DFT results

When Cu on Si's site in 3C-SiC (F-43m) (3C polytype, charge -1, spin 1, about C3v symmetry, nucleus: C with 3 Si at 1.84 to 1.86 Å and 1 Cu at 2.02 Å, 2.02 Å from the atom with the most spin, mean of 3 alike) is calculated with DD-PBE0 on HSE06 geometries, the isotropic ¹³C hyperfine coupling constant is 28.5 MHz, the ¹³C anisotropic hyperfine parameter b (A∥ = a + 2b) is 14.1 MHz and the atomic spin population (Voronoi partitioning) is 0.311 electrons.

When yttrium on a lattice site in carbon (C) (Fd-3m) (charge +2, spin 3/2, about C3v symmetry, nucleus: C with 3 C at 1.50 Å and 1 Y at 2.05 Å, 3.13 Å from the atom with the most spin) is calculated with HSE06 (remark: the ground state is unsure), the isotropic ¹³C hyperfine coupling constant is 2.50 MHz, the ¹³C anisotropic hyperfine parameter b (A∥ = a + 2b) is 3.39 MHz, the atomic spin population (Voronoi partitioning) is 0.081 electrons, the s-orbital spin population in the atom's PAW sphere is 0.003 electrons and the l = 1 component of the spin population in the atom's PAW sphere is 0.050 electrons.